First-principles data

sodium yttrium scandium sulfide Na₄Y₃ScS₈ (R3̄m) by r²SCAN => mean Bader charge (Na) 0.87 e, mean Bader charge (Y) 2.03 e, mean Bader charge (Sc) 1.91 e, mean Bader charge (S) -1.43 e